With r2SCAN+rVV10, we obtain for SnSb3 in Im-3m a shear modulus of elasticity of 36 GPa and an elastic modulus (E) of 90 GPa.

With r2SCAN meta-GGA, we obtain for CuInCr4Te8 in F-43m a cutoff MFP giving half of the total lattice thermal conductivity at room temperature by the BTE with the r2SCAN meta-GGA of 71.5 nm and a Γ_4ph/Γ_total of heat-carrying phonons at room temperature (r2SCAN, BTE) of 7.0 %.

With HSE06 hybrid DFT, we obtain for actinium mononitride (AcN) in P6_3mc a calculated energy gap of 0.87 eV.

With a model fitted to full electron-phonon transport (PBEsol, on bands fitted to HSE06's), we obtain for orthorhombic barium silicide in Pnma a maximum n-type power factor (direction-averaged, from a model fitted to full matrix elements) of 6.4 μW/(cm K²).

Calculations on CuAlOTe in P4/nmm with r2SCAN meta-GGA yield a width of the hyperbolic energy window of 0.14 eV, a chroma C* of 11, a lightness in CIE L*a*b* colour space of 63, a CIELAB a* of 0.00, a colour coordinate b* of -11 and a minimum plasma energy over polarizations of 1.46 eV.

With r2SCAN meta-GGA, we obtain for Y5Si3 in P63/mcm a V/N of 24.8 Å³ per atom.

With r2SCAN meta-GGA, we obtain for the (110) surface of FeNiAl5 in Cmcm (no spin) a surface energy per unit area of 1.71 J m⁻².

With G0W0 from r2SCAN (with r2SCAN's spin-orbit coupling added), we obtain for Ga2SiSe in I-42d a minimum vertical band gap from one-shot GW with spin-orbit coupling of 1.94 eV and a calculated offset of the smallest direct gap above the band gap in G0W0 with SOC of 0.11 eV.

With r2SCAN+U, we obtain for Mn2VO5 in Pnma a bulk modulus B0 of 114 GPa.

Calculations on HgZnSe2 in I-42d with r2SCAN+rVV10 yield a mass density of 6.92 g/cc, an energy above the lowest-energy combination of other phases of 17 meV per atom and an E_coh of 2.48 eV/atom.

With Kwant, on bands from HSE06's form (at 20% exact exchange) with spin-orbit coupling, we obtain for Rb5CuO2S in P4/mmm (plane: (1 0 0), donors: 25, acceptors: 25, bias: 0.3, share: 20, permittivity: 23.9) (remark: with a chosen permittivity of 23.9) a tunneling current density at 0.3 V reverse bias of -1.9 log₁₀ of A/cm², an area-specific tunnel resistance at V = 0 of 3.7 log₁₀ of Ω cm² and a forward peak current density of the tunnel junction of -5.8 log₁₀ of A/cm².

Calculations on strontium monouranate (SrUO4) in R-3m (temperature: 300, mass of: U, mass: 87.6) with Boltzmann equation in r2SCAN, with U's mass set to 87.6 yield a κl,avg (300 K, BTE, r2SCAN, mass of one element modified) of 9.38 W/(m K), a lattice thermal conductivity along the most conductive direction at room temperature (BTE, r2SCAN, atomic mass of one element changed) of 10.69 W/(m K), a κ_lat along the lowest-conductivity axis (T = 300 K, BTE, r²SCAN, mass of one atomic species changed) of 8.73 W/(m K), a r2SCAN-BTE phonon thermal conductivity anisotropy factor (highest/lowest direction) at room temperature after changing the atomic mass of one element of 1.23, a κ_lat (avg., isotopically pure, 300 K, r2SCAN-BTE, mass of one element modified) of 9.41 W/(m K) and a mean relative phonon linewidth at room temperature (BTE, r2SCAN, one element's mass changed) of 1.83 %.

Calculations on In2Ga4O9 in P-3c1 with r2SCAN+rVV10 yield a net spin moment of 0.00 Bohr magnetons per atom.

Calculations on MgAl2GeN4 in Pmn2_1 with HSE06 hybrid DFT yield a heat of formation of -1.06 eV/atom.

With r2SCAN+rVV10, we obtain for BaBi2O(BO3)2 in P63/m a bulk modulus B0 of 74 GPa.

With derived from perturbation theory for the dielectric response (r2SCAN), we obtain for SmInS3 in Pnma a largest principal refractive index of 2.93 and a ⟨Z*⟩(In) of 3.80 e.

Calculations on ScRh2Sn2 in Pmmn with r2SCAN meta-GGA yield a V/N of 19.1 Å³ per atom.

With r2SCAN, from the optical spectrum, we obtain for A15 V3Pt (wavelength: 633, thickness: 10) a plasma frequency of the conduction electrons of 2.73 eV.

With r2SCAN meta-GGA, we obtain for Hf6PtC4 in Cmcm a bulk modulus B0 of 207 GPa.

With r2SCAN meta-GGA, we obtain for the (0001) surface of TiGeO3 in R-3 a VBM depth below vacuum of 5.70 eV.

With HSE06 hybrid DFT, we obtain for Cu2CdSiSe2S2 in C2 a calculated direct band gap of 1.89 eV, a calculated band gap including spin-orbit coupling of 1.86 eV, a mass density of 4.84 g/cc and an energy above the lowest-energy combination of other phases of 7 meV per atom.

Calculations on lanthanum platinum borocarbide (LaPt2B2C) in I4/mmm with r2SCAN meta-GGA yield a logarithmic moment ω_log of the Eliashberg spectral function at the r2SCAN level of 21.4 meV, a r2SCAN London penetration depth λL in the clean limit of 55 nm, a r2SCAN superconducting coherence length in the clean limit of 44 nm, a superconducting gap variation over the Fermi surface (r2SCAN) of 96 % and a r2SCAN product λ⟨ω²⟩ of EPC constant and mean square phonon frequency of 1126 meV².

Calculations on MgZnS2 in P-4m2 with B3LYP yield a calculated energy gap of 3.95 eV.

With r2SCAN meta-GGA, we obtain for yttrium platinum bismuth (YPtBi) in F-43m a V/N of 25.1 Å³ per atom.

With ensemble Monte Carlo (on r2SCAN's valleys corrected by HSE06), we obtain for Cu2MgSiSe2S2 in C2 an electron v_avg from x = 0 to 50 nm under an applied field of 100 kV/cm of 2.08 10⁷ cm/s and a drift velocity of electrons in an electric field of 100 kV/cm of 1.01 10⁷ cm/s.

Calculations on the (001) Ag2CdSiTeSe3 surface in Cm with r2SCAN+rVV10 (remark: may be polar) yield a surface energy per unit area of 0.88 J m⁻².

With r2SCAN meta-GGA, we obtain for Sc3GeS2 in P-3m1 a heat of formation of -1.72 eV/atom.

Calculations on HfTiN in Cmmm with r2SCAN, from the Fermi surface yield an average plasma frequency ωp of 3.75 eV.

With DD-RSH-CAM with spin-orbit coupling, we obtain for Ra2Sc2O5 in Pbam a calculated lowest direct band-to-band transition energy minus band gap in DD-RSH-CAM of 0.20 eV.

With Boltzmann equation in r2SCAN, we obtain for zinc blende gallium monoarsenide a r2SCAN BTE coherent share of κ_lat at room temperature of 0.00 %, a ratio of largest to smallest principal lattice thermal conductivity at room temperature from the phonon Boltzmann equation at the r²SCAN level of 1.00, a lowest directional κL at room temperature (r2SCAN, phonon BTE) of 44.27 W/(m K), a mean fractional phonon linewidth at room temperature from r²SCAN Boltzmann transport calculations of 0.50 %, a κl,avg (300 K, phonon BTE, r2SCAN) of 44.27 W/(m K) and a mean phonon thermal conductivity κph at room temperature and 50 nm grain size calculated with the r2SCAN functional of 12.4 W/(m K). In experiments on it, the thermal conductivity is 0.46 W/(cm K) (high resistivity).

With r2SCAN with independent particles and G0W0's gap, at 589 nm, we obtain for lithium gallium disulfide (LiGaS2) in Pna2_1 (gap: G0W0, wavelength: 589, thickness: 500) a sub-direct-gap refractive index n(589 nm) of 2.14 and a refractive-index anisotropy Δn at 589 nm (when below the direct energy gap) of 0.017.

Calculations on the (010) CaBi2 surface in Cmcm with r2SCAN+rVV10 yield a surface energy per unit area of 0.54 J m⁻².